First-principles data

Formula	Space group	System	Method	Remark	Result
orthorhombic antimony(III) selenide	-	substitutional Cu impurity at the Sb site (Cu_{Sb}), 4c Wyckoff site, 5 Se neighbors, mean distance 2.84 Å	r²SCAN+rVV10	this charge state isn't settled	Bader charge of the Cu atom (defect charge +2) 0.47 e; Bader charge of the Cu atom (defect charge -1) 0.53 e; Bader charge of the Cu atom (defect charge -2) 0.37 e; Bader charge of the Cu atom (defect charge -4) 0.36 e
Al3Zr	I4/mmm	free-standing 0.83 nm thick (101) film, D023 structure, 17 atomic layers, both faces Al-terminated and cut 0.49 Å above the next Al layer	r²SCAN	-	relaxed interlayer spacing (layers 1 and 2 from the top) 0.536 Å; relaxed interlayer spacing (layers 2 and 3 from the top) 0.455 Å; relaxed interlayer spacing (layers 3 and 4 from the top) 0.330 Å
alpha-quartz silicon dioxide	P3221	vacancy–C complex (v_{O}–C_{O}), net spin moment: 2 μB for charge 0, 1 μB for charge -1	r²SCAN	the spin is unsure; this method missed its lab check	transition level above valence band (0/-1) 3.55 eV; transition level below conduction band (0/-1) 3.06 eV
Cl-substituted monolayer MoS2 (1.4 Cl per nm² on S sites)	-	recoil ejection of Cl from the surface, outward normal impulse on an outermost chlorine atom bound to the surface via 3 molybdenum neighbors, recoil energy 3.066 eV, one trajectory in a 1.40 nm² simulation cell at 0 K	r²SCAN molecular dynamics	the fragment may still share charge with the slab where its flight was stopped	kinetic energy of the Cl along the normal (at 14.46 fs) 2.47 eV; kinetic energy of the Cl along the normal (at 27.32 fs) 1.95 eV; kinetic energy of the Cl along the normal (at 44.92 fs) 1.44 eV; kinetic energy of the Cl along the normal (at 65.51 fs) 1.02 eV; kinetic energy of the Cl along the normal (at 85.65 fs) 0.75 eV; kinetic energy of the Cl along the normal (at 115.37 fs) 0.59 eV
tetragonal zirconium oxide	-	substitutional Ga impurity at the Zr site (Ga_{Zr})	r²SCAN	-	displacement of the Ga atom from the lattice site (charge +1) 0.24 Å
gaseous AlF	-	name: aluminium monofluoride	binary-encounter-Bethe (BEB) theory on G0W0 levels//ωB97X-D3(BJ)	not checked against measurements	electron energy at the peak of the ionization cross section 69 eV
Si4O5N2 glass	-	reaction Si-O + HBr → Si-Br + H-O of one molecule with one Si-O bond, a single typical 1.64 Å bond between the attacked Si (bound to 3 O, 1 N) and the leaving O (bound to 2 Si, bond angle 117°)	r²SCAN on r²SCAN+rVV10 geometries	barely checked against measurements; a learned potential made the glass; probably about 0.2 eV too low, to judge by coupled cluster on molecules	transition-state energy (relative to the free gas and the empty glass) 2.74 eV; activation barrier (from the molecule's lowest state beside the bond) 1.03 eV
In-Ga-O in the amorphous phase (In:Ga at. ratio 1:1)	-	Ga atom (bonded to 5 O; 2.50 Å from the defect) at interstitial H (charge +1; as a hydroxyl; nearest metals In at 2.4 Å, Ga at 2.4 Å, Ga at 2.5 Å, In at 2.6 Å and In at 3.8 Å)	HSE06 on r²SCAN geometries	such values missed their lab check; a learned potential made the glass	quadrupole coupling C_Q of ⁷¹Ga 12.0 MHz
V_O + N near the interface of m-HfO2(001) on amorphous SiO2	-	1.5 Å from interface 1 in m-HfO2	HSE06	one site in one model; a lower state of another sort isn't counted; not checked against measurements	passivation reaction energy (negative if exothermic) exchanging atoms with N2 molecules (Fermi level at mid-gap of monoclinic HfO2) -0.52 eV; passivation reaction energy (negative if exothermic) from NH3, releasing 3/2 H2 (Fermi level at mid-gap of monoclinic HfO2) 0.60 eV
the aqueous cleavage of the Ge-Ge bond of GeH2(GeH3)-GeH3 (a cluster model of germanium) by water	-	6 further explicit waters, in pure water, direct path with no adduct	PBE0-D3(BJ)/SMD//B3LYP-D4	this method missed its lab check; the change with temperature is unreliable; rough, as its top isn't a saddle; ωB97M-V's barriers for Ge and SiGe are far above those from measured etch rates	log10 of the Eyring rate per bond in s⁻¹ (80 °C, in pure water) -12.5; log10 of the Eyring rate per bond in s⁻¹ (160 °C, in pure water) -9.4
rutile titania	-	substitutional Mn impurity at the Ti site (Mn_{Ti}), net spin moment: 4 μB for charge +1, 3 μB for charge 0	HISS + one-dimensional multiphonon theory with HSE06 coupling	the same atoms are lower as another defect; depends on the cell's size; the host also self-traps holes; from an extrapolated curve; such values missed their lab check badly, and real capture can be far faster	direct multiphonon capture cross-section at 300 K (hole capture at charge 0) 9.5e-15 cm²
amorphous In-Ga-Zn oxide (In:Ga:Zn = 2:1:2)	-	In atom (bonded to 4 O; to 5 O without the defect; 3.42 Å from the defect) at interstitial H (charge +1; as a hydroxyl; nearest metals Zn at 2.5 Å, Zn at 2.6 Å, In at 2.8 Å, In at 2.8 Å and In at 3.2 Å)	LAK on r²SCAN geometries	such values missed their lab check, which had only other elements; a learned potential made the glass; includes a lasting rearrangement of the glass	quadrupole coupling C_Q of ¹¹⁵In 218 MHz
MoO2I2 on CH3/Mo(110) at a precoverage of 7.1 CH3/nm²	-	lateral cell area: 1.12 nm²	optB88-vdW//rev-vdW-DF2	the same calculation in rev-vdW-DF2 missed its lab check on clean surfaces	adsorption energy (negative if bound) -3.23 eV
the reaction CoCp(CO)2(g) + 2 SiH4(g) → CoSi2(s) + CH3CCH(g) + C2H2(g) + 2 CO(g) + 7/2 H2(g)	-	-	rev-vdW-DF2	this method missed its lab check, putting depositions too far uphill	electronic reaction energy 3.30 eV; reaction free energy with each gas at 1 bar (200 °C) 0.10 eV; reaction free energy with each gas at 1 bar (300 °C) -0.51 eV; reaction free energy with each gas at 1 bar (400 °C) -1.12 eV
amorphous In-Ga-Zn-O (In:Ga:Zn = 1:3:6)	-	O atom (bonded to 2 Ga and 1 Zn; 3.48 Å from the defect) at interstitial H (charge -1; as a hydroxyl; nearest metals Zn at 2.3 Å, Zn at 2.4 Å, Ga at 2.6 Å, Zn at 2.6 Å and In at 3.0 Å)	LAK on r²SCAN geometries	such values missed their lab check; a learned potential made the glass; metals trap two of the electrons, and in HSE06 such forms are almost never as stable as charge +1; includes a lasting rearrangement of the glass; the sign means little, as η is near 1	quadrupole coupling C_Q of ¹⁷O -3.89 MHz
AuAl2	Fm-3m	Mn migration by the vacancy mechanism, on Al's site, paired with a vacancy of Al	RPBE on r²SCAN geometries	the same calculation in r2SCAN missed its lab check	activation energy of diffusion at a fixed vacancy concentration 0.84 eV
short-circuited Pt/BaTiO3/Pt heterostructure (tetragonal P4mm film, all layers (001)-oriented)	-	17 cation planes thick, ending in BaO, fcc Pt strained to fit the film, abrupt single-domain model, with Ca in place of all the outermost cations at its top interface, polarized away from the top interface, reached by spontaneous reversal from the opposite polarity, planes counted from the interface that the polarization points away from	r²SCAN+rVV10	not checked against measurements	out-of-plane polar cation-anion offset in cation plane 1 0.47 Å; out-of-plane polar cation-anion offset in cation plane 2 0.11 Å; out-of-plane polar cation-anion offset in cation plane 3 0.18 Å; out-of-plane polar cation-anion offset in cation plane 4 0.14 Å; out-of-plane polar cation-anion offset in cation plane 5 0.14 Å; out-of-plane polar cation-anion offset in cation plane 6 0.15 Å
Ga2O3 glass	-	reaction Ga-O + HBr → Ga-Br + H-O of one molecule with one Ga-O bond, for one representative 2.01 Å Ga–O bond, attacked Ga coordinated by 6 O, leaving O by 3 Ga, at 107° and 131° to the breaking bond	r²SCAN+rVV10	this method missed its lab check on reaction energies; a learned potential made the glass; other bonds change too; the search is unsure in glasses with a metal; the molecule falls apart with no barrier	free energy of reaction (each gas at 1 bar, 25 °C) 1.71 eV; free energy of reaction (each gas at 1 bar, 400 °C) 2.32 eV; free energy of reaction (each gas at 1 bar, 900 °C) 3.12 eV
pristine Al(111)	-	surface Al atom (bonded to 2 Al, and to O and C of the adsorbate; 1.1 Å above the adsorbate-free surface's top heavy atom) beside the adsorbed product of the step OMe* → O* + CH3* (earlier: OMe is adsorbed alone), adsorbed at an areal density of 0.91/nm²	r²SCAN+rVV10	the product may have lower forms	shortest bond length Al-Al 2.86 Å; longest bond length Al-Al 2.87 Å; bond length Al-O (to the adsorbate) 1.83 Å; bond length Al-C (to the adsorbate) 1.97 Å
Ta4N5	I4/m	substitutional Os impurity at the Ta site (Os_{Ta})	PBEsol on r²SCAN geometries	not checked against measurements	solution energy (against bulk Os and bulk Ta) 4.75 eV
magnesia	Fm-3m	Ti–Al complex (Ti_{Mg}–Al_{Mg}), charge 0, spin 3/2, about C2v symmetry, nucleus: Ti with 6 O at 2.23 to 2.24 Å, part of the defect and with the most spin	HSE06	-	net spin on the atom (in its Voronoi cell) 2.216 electrons; net s spin on the atom (in its PAW sphere) 0.017 electrons; net p spin on the atom (in its PAW sphere) 0.013 electrons; net d spin on the atom (in its PAW sphere) 2.020 electrons
SiH2(NEt2)2 adsorbed on bare Pt(111)	-	coverage 0.60 per nm², reacted: split into SiC8H20N2 (on Pt) and 2 × H (on Pt), 2 Si-H bonds opened	r²SCAN+rVV10	this method missed its lab check; other products may be lower	reactive adsorption energy from the gas (negative if exothermic) -4.91 eV
a-Ta2O5 with 4.7 OH/nm²	-	reaction O-Zr(NEtMe)3* + H2O → O-Zr(NEtMe)2(OH)* + HNEtMe (co-reactant's ligand exchange; following O-H* + Zr(NEtMe)4 → O-Zr(NEtMe)3* + HNEtMe; the grafted Zr is bonded to one O and one OH of the surface), lateral cell area of 1.27 nm²	rev-vdW-DF2//r²SCAN+rVV10	not checked against measurements; one patch of a glass that a learned potential made	adsorption energy before reaction (negative if bound) -0.80 eV; reaction energy (from the separated reactants to the separated products, at the best site found) -0.61 eV
hafnium dioxide	Pca21	substitutional Sr impurity at the Hf site (Sr_{Hf}), net spin moment: 1 μB for charge -1, 0 μB for charge -2	DD-r²SCAN	one charge is never the lowest (negative U)	transition level above valence band (-1/-2) 1.50 eV; transition level below conduction band (-1/-2) 5.37 eV